First-principles data

| compound | space group | theory | remark | bulk over shear modulus | longitudinal sound speed [km/s] | transverse sound speed [km/s] | mean sound speed [km/s] | Debye temperature [K] | minimum lattice thermal conductivity [W/(m K)] |
|---|---|---|---|---|---|---|---|---|---|
| Ti4Pt5Zn | P4/mmm | r2SCAN | metallic, and in good metals electrons carry most of the heat | 2.16 | 4.98 | 2.67 | 2.98 | 358 | 0.94 |
| Sc4Ru7Si6 | Im-3m | r2SCAN | metallic, and in good metals electrons carry most of the heat | 2.03 | 6.64 | 3.62 | 4.04 | 488 | 1.3 |
| LaSiAs3 | Pna21 | r2SCAN | - | 1.54 | 4.47 | 2.64 | 2.93 | 300 | 0.65 |
| hexagonal CoNiP | P-62m | r2SCAN | metallic, and in good metals electrons carry most of the heat | 2.42 | 6.86 | 3.54 | 3.96 | 538 | 1.6 |
| KBi2CuS4 | Cmc2_1 | r2SCAN | - | 1.49 | 3.24 | 1.93 | 2.14 | 218 | 0.46 |
| SrAgAu | P-6m2 | r2SCAN | metallic, and in good metals electrons carry most of the heat | 2.76 | 2.99 | 1.48 | 1.66 | 167 | 0.38 |
| Ag2NiMnO4 | P2/m | r2SCAN+U | - | 3.46 | 5.53 | 2.53 | 2.85 | 372 | 1.1 |
| Ca2Ni3RuP4 | P-4m2 | r2SCAN | metallic, and in good metals electrons carry most of the heat | 2.19 | 6.16 | 3.28 | 3.66 | 446 | 1.2 |